First-principles data

r²SCAN+rVV10 gives a free-standing (100) slab of antipolar orthorhombic (Pbca) Hf$_{0.5}$Zr$_{0.5}$O$_2$ with 6 cation layers (hkl for a 10.0 × 5.2 × 5.1 Å cell, Hf/Zr planes alternating, 1 × (O → 2 Cl) per face per 27 Å²) (remark: not checked against measurements) an interlayer relaxation between cation layers 1 and 2 relative to the bulk (numbered from the surface, averaged over both faces) of 0.7 %, an interlayer relaxation between cation layers 2 and 3 relative to the bulk (numbered from the surface, averaged over both faces) of 0.1 % and an interlayer relaxation between cation layers 3 and 4 relative to the bulk (numbered from the surface, averaged over both faces) of 0.1 %.